Relaxed structures from a DFT study of Ge on Si's site at the perfect screw dislocation in Si (Fd-3m)

They can include metastable forms and reference structures, such as a clean host or a free molecule. Learned potentials proposed many of the starting structures, and made any amorphous part.

The defect in the dipole's cell (GeSi575), relaxed in r2SCAN:
576
Lattice="20.3435 -18.8596 1.9249 19.8426 18.8596 -1.9245 0 0 15.3992" pbc="T T T"
Si 28.89 9.814 -0.955
Si 13.284 8.965 -0.689
Si 26.655 9.075 -0.732
Si 13.28 6.61 -0.625
Si 15.504 9.772 -0.551
Si 24.412 13.009 -0.573
Si 17.763 5.877 -0.459
Si 24.438 5.927 -0.53
Si 19.973 9.04 -0.491
Si 22.195 9.845 -0.533
Si 15.504 12.13 -0.518
Si 22.189 12.203 -0.482
Si 19.981 6.683 -0.448
Si 17.722 12.933 -0.442
Si 17.791 3.522 -0.32
Si 17.702 15.288 -0.311
Si 19.913 16.104 -0.29
Si 13.57 -0.453 0.048
Si 15.734 0.364 -0.029
Si 39.062 0.386 0.011
Si 19.851 18.456 -0.043
Si 5.596 0.441 0.081
Si 28.784 0.532 0.291
Si 24.636 -3.506 0.391
Si 13.503 -2.812 0.359
Si 5.487 2.786 0.358
Si 34.525 3.47 0.39
Si 26.855 -2.697 0.53
Si 32.306 2.647 0.513
Si 11.319 -3.702 0.643
Si 7.718 3.51 0.607
Si 11.306 -6.021 0.718
Si 7.711 5.885 0.703
Si 29.143 -6.671 0.836
Si 30.015 6.67 0.847
Si 30.022 9.029 0.921
Si 9.055 -6.686 1.044
Si 9.925 6.654 1.05
Si 9.926 9.018 0.97
Si 31.361 -5.909 1.18
Si 27.749 3.688 1.246
Si 27.762 6.006 1.171
Si 12.162 9.761 1.192
Si 25.546 9.849 1.241
Si 31.369 -3.54 1.251
Si 12.204 2.678 1.35
Si 14.409 5.845 1.347
Si 25.545 12.214 1.302
Si 6.763 -2.664 1.379
Si 16.632 6.645 1.44
Si 23.323 6.708 1.406
Si 16.626 9.002 1.391
Si 23.318 9.065 1.374
Si 18.847 9.806 1.434
Si 14.381 12.912 1.395
Si 4.545 -3.487 1.501
Si 33.59 -2.804 1.528
Si 25.565 2.795 1.531
Si 14.425 3.487 1.493
Si 21.104 5.904 1.483
Si 18.838 12.162 1.477
Si 21.056 12.968 1.466
Si 10.285 -0.549 1.602
Si 18.915 2.736 1.639
Si 21.127 3.547 1.616
Si 21.029 15.322 1.606
Si 33.471 -0.46 1.812
Si 25.498 0.436 1.841
Si 23.334 -0.381 1.917
Si 2.198 0.416 1.907
Si 12.404 0.354 1.882
Si 18.988 0.385 1.904
Si 35.697 0.358 1.912
Si 16.781 -0.431 1.954
Si 6.676 -0.339 2.028
Si 19.158 -16.122 2.181
Si 21.369 -15.306 2.202
Si 21.276 -3.54 2.207
Si 16.831 -2.784 2.185
Si 21.347 -12.952 2.332
Si 19.087 -6.701 2.337
Si 21.305 -5.894 2.348
Si 14.619 -3.589 2.289
Si 23.486 -2.724 2.253
Si 35.656 2.703 2.266
Si 4.361 3.575 2.284
Si 16.881 -12.221 2.373
Si 23.565 -12.149 2.407
Si 16.874 -9.863 2.423
Si 23.563 -9.792 2.439
Si 19.096 -9.058 2.38
Si 14.631 -5.944 2.419
Si 14.658 -13.026 2.464
Si 25.785 -6.632 2.512
Si 10.154 -2.773 2.51
Si 12.413 -9.091 2.622
Si 25.782 -8.986 2.577
Si 12.416 -6.742 2.63
Si 28.005 -3.506 2.573
Si 31.153 3.481 2.559
Si 28.021 -5.869 2.699
Si 8.813 2.868 2.655
Si 31.152 5.846 2.696
Si 28.799 0.568 2.814
Si 8.71 0.562 2.931
Si 28.893 9.828 2.901
Si 7.934 -5.867 3.036
Si 11.059 5.85 3.043
Si 32.509 -6.748 3.109
Si 28.903 2.873 3.086
Si 26.662 9.074 3.146
Si 7.946 -3.498 3.154
Ge 30.248 -2.765 3.225
Si 11.061 3.484 3.183
Si 13.284 6.635 3.231
Si 26.661 6.716 3.159
Si 13.278 8.998 3.168
Si 24.439 5.932 3.329
Si 15.504 9.781 3.3
Si 22.192 9.838 3.314
Si 15.498 12.137 3.332
Si 24.409 12.999 3.266
Si 34.712 -3.592 3.45
Si 17.757 5.869 3.388
Si 19.977 6.677 3.398
Si 19.971 9.033 3.356
Si 22.187 12.195 3.364
Si 17.717 12.941 3.409
Si 3.395 -2.718 3.483
Si 15.564 2.698 3.474
Si 17.78 3.512 3.526
Si 24.455 3.578 3.455
Si 17.694 15.297 3.543
Si 36.925 -2.786 3.553
Si 22.245 2.767 3.563
Si 19.905 16.108 3.565
Si 26.766 -0.34 3.713
Si 3.242 -0.378 3.822
Si 36.874 -0.432 3.785
Si 15.605 0.356 3.829
Si 22.29 0.417 3.831
Si 39.081 0.384 3.836
Si 19.832 18.458 3.831
Si 13.38 -0.459 3.93
Si 20.101 -0.402 3.858
Si 5.407 0.437 3.899
Si 32.504 0.363 3.863
Si 22.495 -16.093 4.101
Si 18.031 -15.346 4.139
Si 17.95 -3.57 4.125
Si 20.161 -2.754 4.103
Si 24.63 -3.486 4.242
Si 13.489 -2.804 4.208
Si 30.379 -0.51 4.158
Si 5.473 2.795 4.21
Si 18.007 -12.989 4.277
Si 24.688 -12.931 4.335
Si 20.227 -12.18 4.267
Si 20.22 -9.823 4.308
Si 22.442 -9.018 4.349
Si 15.755 -6.727 4.332
Si 22.437 -6.658 4.298
Si 17.972 -5.924 4.256
Si 34.522 3.491 4.253
Si 13.539 -12.243 4.435
Si 15.757 -9.084 4.364
Si 24.659 -5.85 4.393
Si 26.848 -2.666 4.36
Si 32.302 2.686 4.393
Si 26.911 -12.149 4.506
Si 13.539 -9.889 4.501
Si 26.911 -9.794 4.518
Si 11.258 -3.527 4.457
Si 7.658 3.686 4.494
Si 11.266 -5.901 4.554
Si 7.67 6.005 4.569
Si 29.146 -6.682 4.692
Si 30.019 6.651 4.688
Si 29.14 -9.041 4.765
Si 9.93 9.027 4.822
Si 30.019 9.015 4.765
Si 9.05 -6.668 4.902
Si 9.922 6.668 4.895
Si 31.401 -6.027 5.023
Si 27.803 5.886 5.036
Si 31.429 -3.712 5.123
Si 27.81 3.512 5.134
Si 12.16 9.775 5.071
Si 25.531 9.873 5.089
Si 6.773 -2.696 5.199
Si 12.214 2.649 5.227
Si 14.409 5.832 5.194
Si 16.627 9 5.239
Si 23.313 9.067 5.225
Si 25.531 12.226 5.155
Si 4.551 -3.503 5.338
Si 14.433 3.469 5.346
Si 21.097 5.907 5.332
Si 16.632 6.641 5.29
Si 23.314 6.71 5.258
Si 18.849 9.805 5.281
Si 18.843 12.163 5.323
Si 14.383 12.913 5.255
Si 21.064 12.971 5.313
Si 33.606 -2.812 5.386
Si 25.579 2.787 5.382
Si 8.691 0.532 5.452
Si 18.907 2.737 5.484
Si 21.118 3.552 5.463
Si 21.04 15.328 5.451
Si 33.665 -0.452 5.695
Si 6.572 -0.372 5.732
Si 18.967 0.385 5.73
Si 25.688 0.443 5.659
Si 16.778 -0.435 5.757
Si 23.463 -0.373 5.759
Si 2.196 0.415 5.806
Si 35.83 0.361 5.771
Si 12.301 0.324 5.876
Si 19.166 -16.125 6.025
Si 21.377 -15.314 6.047
Si 16.824 -2.785 6.025
Si 14.614 -3.595 6.134
Si 21.286 -3.53 6.063
Si 23.501 -2.715 6.114
Si 35.677 2.702 6.108
Si 4.358 3.574 6.14
Si 21.354 -12.958 6.18
Si 16.884 -12.211 6.226
Si 19.099 -9.05 6.233
Si 19.092 -6.694 6.191
Si 21.312 -5.886 6.2
Si 14.663 -13.013 6.325
Si 23.573 -12.154 6.257
Si 16.878 -9.854 6.275
Si 23.566 -9.798 6.288
Si 14.63 -5.949 6.26
Si 12.407 -9.09 6.444
Si 25.792 -9.015 6.42
Si 12.408 -6.733 6.431
Si 25.786 -6.652 6.356
Si 28.009 -3.5 6.402
Si 8.822 2.755 6.361
Si 31.124 3.483 6.438
Si 28.01 -5.866 6.544
Si 10.164 -2.883 6.504
Si 31.135 5.851 6.555
Si 30.362 -0.573 6.669
Si 28.89 9.814 6.744
Si 10.267 -0.577 6.78
Si 7.918 -5.863 6.894
Si 30.256 -2.882 6.94
Si 11.042 5.846 6.885
Si 32.505 -6.731 7.01
Si 7.916 -3.497 7.033
Si 11.03 3.478 7.004
Si 26.652 6.726 6.961
Si 13.285 8.963 7.012
Si 26.656 9.074 6.968
Si 28.916 2.758 7.08
Si 13.28 6.609 7.075
Si 15.505 9.772 7.149
Si 24.412 13.009 7.127
Si 17.763 5.876 7.24
Si 24.438 5.927 7.17
Si 19.973 9.04 7.208
Si 22.195 9.845 7.166
Si 15.505 12.129 7.182
Si 22.189 12.203 7.217
Si 34.716 -3.592 7.309
Si 3.415 -2.72 7.325
Si 15.581 2.706 7.333
Si 24.45 3.572 7.3
Si 19.982 6.683 7.251
Si 17.723 12.933 7.258
Si 36.924 -2.783 7.417
Si 22.237 2.767 7.403
Si 17.791 3.522 7.38
Si 17.705 15.288 7.39
Si 19.915 16.105 7.41
Si 32.397 0.324 7.568
Si 22.287 0.414 7.634
Si 13.57 -0.453 7.748
Si 3.372 -0.376 7.68
Si 20.08 -0.403 7.684
Si 26.665 -0.371 7.706
Si 36.874 -0.433 7.685
Si 15.734 0.364 7.671
Si 39.063 0.387 7.711
Si 19.852 18.457 7.656
Si 5.596 0.441 7.78
Si 20.152 -2.753 7.95
Si 22.489 -16.091 7.962
Si 18.043 -15.339 7.984
Si 17.941 -3.565 7.972
Si 28.783 0.535 7.992
Si 18.014 -12.984 8.124
Si 20.232 -12.179 8.113
Si 22.437 -6.663 8.148
Si 17.965 -5.921 8.105
Si 24.644 -3.504 8.094
Si 13.503 -2.812 8.058
Si 5.487 2.786 8.058
Si 34.527 3.471 8.09
Si 24.69 -12.929 8.194
Si 20.223 -9.823 8.155
Si 15.752 -9.082 8.215
Si 22.444 -9.019 8.197
Si 15.745 -6.725 8.183
Si 24.66 -5.862 8.24
Si 26.865 -2.695 8.235
Si 32.308 2.65 8.214
Si 13.525 -12.23 8.288
Si 13.524 -9.866 8.349
Si 11.318 -3.702 8.342
Si 7.718 3.51 8.307
Si 26.905 -12.128 8.404
Si 26.908 -9.777 8.395
Si 11.306 -6.021 8.418
Si 7.711 5.884 8.402
Si 29.145 -6.669 8.537
Si 30.015 6.67 8.547
Si 29.144 -9.033 8.617
Si 30.021 9.029 8.621
Si 9.055 -6.686 8.743
Si 9.926 6.653 8.749
Si 9.926 9.017 8.669
Si 31.36 -5.9 8.885
Si 27.751 3.686 8.948
Si 27.763 6.005 8.872
Si 12.162 9.76 8.891
Si 25.546 9.849 8.941
Si 31.353 -3.524 8.983
Si 12.204 2.678 9.049
Si 14.41 5.844 9.046
Si 25.545 12.214 9.002
Si 6.763 -2.664 9.078
Si 16.632 6.645 9.14
Si 23.323 6.708 9.106
Si 16.627 9.001 9.09
Si 23.318 9.065 9.074
Si 18.847 9.806 9.133
Si 14.381 12.912 9.094
Si 4.545 -3.487 9.2
Si 33.585 -2.802 9.233
Si 25.566 2.794 9.23
Si 14.425 3.486 9.192
Si 21.104 5.904 9.183
Si 18.839 12.161 9.177
Si 21.057 12.968 9.166
Si 10.285 -0.55 9.302
Si 18.915 2.736 9.338
Si 21.127 3.547 9.316
Si 21.031 15.322 9.306
Si 33.476 -0.458 9.513
Si 25.499 0.435 9.54
Si 23.334 -0.381 9.617
Si 2.199 0.417 9.607
Si 12.404 0.354 9.582
Si 18.988 0.386 9.604
Si 35.701 0.36 9.612
Si 16.781 -0.431 9.654
Si 6.676 -0.339 9.727
Si 19.159 -16.121 9.881
Si 21.37 -15.305 9.902
Si 21.277 -3.54 9.907
Si 16.83 -2.784 9.885
Si 21.348 -12.95 10.032
Si 19.088 -6.701 10.037
Si 21.306 -5.894 10.047
Si 14.618 -3.589 9.989
Si 23.488 -2.723 9.953
Si 35.657 2.703 9.966
Si 4.362 3.575 9.984
Si 16.882 -12.22 10.072
Si 23.567 -12.147 10.107
Si 16.875 -9.862 10.123
Si 23.566 -9.789 10.139
Si 19.097 -9.057 10.08
Si 14.631 -5.944 10.119
Si 14.659 -13.025 10.163
Si 25.79 -6.627 10.212
Si 10.154 -2.773 10.21
Si 12.413 -9.091 10.322
Si 25.786 -8.982 10.276
Si 12.416 -6.742 10.329
Si 28.04 -3.494 10.281
Si 31.153 3.481 10.258
Si 28.027 -5.862 10.4
Si 8.813 2.868 10.354
Si 31.152 5.846 10.396
Si 28.801 0.562 10.511
Si 8.71 0.562 10.63
Si 28.892 9.828 10.601
Si 7.934 -5.867 10.735
Si 11.059 5.85 10.742
Si 32.509 -6.748 10.808
Si 28.905 2.867 10.787
Si 26.662 9.073 10.846
Si 7.946 -3.498 10.854
Si 30.248 -2.77 10.927
Si 11.061 3.483 10.882
Si 13.284 6.634 10.93
Si 26.661 6.716 10.858
Si 13.279 8.996 10.865
Si 24.438 5.932 11.029
Si 15.505 9.78 10.999
Si 22.192 9.838 11.014
Si 15.498 12.136 11.031
Si 24.409 12.999 10.965
Si 34.714 -3.592 11.149
Si 17.757 5.869 11.088
Si 19.977 6.677 11.097
Si 19.971 9.033 11.056
Si 22.188 12.195 11.064
Si 17.717 12.94 11.109
Si 3.396 -2.718 11.183
Si 15.564 2.698 11.174
Si 17.78 3.512 11.225
Si 24.455 3.577 11.155
Si 17.697 15.296 11.241
Si 36.926 -2.786 11.253
Si 22.245 2.768 11.262
Si 19.907 16.108 11.264
Si 26.767 -0.34 11.412
Si 3.242 -0.378 11.521
Si 36.876 -0.432 11.485
Si 15.605 0.356 11.528
Si 22.29 0.417 11.53
Si 39.082 0.385 11.536
Si 19.832 18.458 11.531
Si 13.38 -0.459 11.63
Si 20.101 -0.402 11.557
Si 5.407 0.437 11.599
Si 32.498 0.355 11.56
Si 22.495 -16.093 11.8
Si 18.031 -15.345 11.839
Si 17.95 -3.57 11.824
Si 20.16 -2.754 11.802
Si 30.379 -0.548 11.838
Si 24.635 -3.487 11.94
Si 13.489 -2.804 11.908
Si 5.473 2.795 11.909
Si 18.007 -12.988 11.976
Si 24.688 -12.931 12.034
Si 20.227 -12.18 11.967
Si 20.221 -9.823 12.007
Si 22.443 -9.017 12.049
Si 15.754 -6.727 12.031
Si 22.437 -6.658 11.997
Si 17.972 -5.925 11.956
Si 34.519 3.486 11.952
Si 13.539 -12.243 12.135
Si 15.757 -9.084 12.064
Si 24.66 -5.85 12.092
Si 26.855 -2.666 12.058
Si 32.297 2.68 12.092
Si 26.911 -12.149 12.205
Si 13.538 -9.89 12.2
Si 26.911 -9.794 12.218
Si 11.258 -3.527 12.157
Si 7.658 3.685 12.194
Si 11.265 -5.901 12.254
Si 7.67 6.004 12.268
Si 29.147 -6.685 12.391
Si 30.019 6.651 12.388
Si 29.14 -9.043 12.464
Si 9.93 9.025 12.521
Si 30.019 9.014 12.464
Si 9.05 -6.668 12.602
Si 9.923 6.667 12.594
Si 31.4 -6.023 12.718
Si 27.803 5.885 12.736
Si 31.413 -3.703 12.789
Si 27.811 3.51 12.833
Si 12.16 9.773 12.767
Si 25.531 9.873 12.789
Si 6.773 -2.696 12.899
Si 12.214 2.649 12.927
Si 14.409 5.832 12.894
Si 16.627 9 12.939
Si 23.312 9.067 12.925
Si 25.531 12.226 12.855
Si 4.552 -3.503 13.038
Si 14.433 3.469 13.046
Si 21.096 5.907 13.032
Si 16.632 6.641 12.99
Si 23.314 6.71 12.957
Si 18.849 9.805 12.981
Si 18.843 12.163 13.022
Si 14.383 12.912 12.953
Si 21.063 12.971 13.013
Si 33.598 -2.813 13.079
Si 25.579 2.787 13.081
Si 8.691 0.532 13.151
Si 18.907 2.737 13.184
Si 21.117 3.552 13.163
Si 21.04 15.328 13.151
Si 33.663 -0.454 13.392
Si 6.572 -0.372 13.432
Si 18.967 0.385 13.429
Si 25.688 0.443 13.358
Si 16.778 -0.435 13.457
Si 23.462 -0.373 13.458
Si 2.196 0.415 13.506
Si 35.829 0.36 13.469
Si 12.301 0.324 13.576
Si 19.166 -16.125 13.725
Si 21.377 -15.314 13.747
Si 16.824 -2.785 13.725
Si 14.614 -3.595 13.834
Si 21.286 -3.53 13.76
Si 23.501 -2.716 13.81
Si 35.675 2.701 13.807
Si 4.358 3.574 13.84
Si 21.354 -12.958 13.88
Si 16.883 -12.213 13.925
Si 19.099 -9.051 13.932
Si 19.092 -6.695 13.89
Si 21.311 -5.887 13.899
Si 14.661 -13.016 14.024
Si 23.573 -12.155 13.957
Si 16.877 -9.855 13.975
Si 23.565 -9.798 13.988
Si 14.63 -5.949 13.96
Si 12.407 -9.09 14.144
Si 25.792 -9.016 14.12
Si 12.408 -6.733 14.131
Si 25.785 -6.653 14.055
Si 28.006 -3.502 14.102
Si 8.822 2.755 14.06
Si 31.123 3.481 14.137
Si 28.01 -5.868 14.242
Si 10.164 -2.883 14.204
Si 31.135 5.85 14.255
Si 30.359 -0.579 14.36
Si 10.267 -0.577 14.48
Si 7.918 -5.862 14.594
Si 30.256 -2.886 14.625
Si 11.042 5.846 14.585
Si 32.505 -6.733 14.703
Si 7.916 -3.497 14.733
Si 11.03 3.479 14.704
Si 26.652 6.727 14.659
Si 28.915 2.756 14.78
Si 34.715 -3.593 15.002
Si 3.415 -2.72 15.025
Si 15.581 2.706 15.033
Si 24.45 3.572 14.999
Si 36.923 -2.784 15.112
Si 22.237 2.767 15.103
Si 32.394 0.322 15.264
Si 22.287 0.414 15.333
Si 3.372 -0.376 15.379
Si 20.08 -0.403 15.383
Si 26.664 -0.37 15.406
Si 36.872 -0.434 15.384
Si 20.152 -2.753 15.648
Si 22.489 -16.091 15.661
Si 18.042 -15.339 15.684
Si 17.941 -3.565 15.671
Si 18.013 -12.985 15.823
Si 20.231 -12.18 15.812
Si 22.435 -6.664 15.847
Si 17.965 -5.921 15.805
Si 24.69 -12.93 15.894
Si 20.222 -9.824 15.855
Si 15.751 -9.083 15.915
Si 22.443 -9.021 15.897
Si 15.745 -6.725 15.882
Si 24.657 -5.864 15.939
Si 13.525 -12.231 15.988
Si 13.523 -9.867 16.048
Si 26.905 -12.129 16.104
Si 26.908 -9.778 16.095
Si 29.144 -9.035 16.316
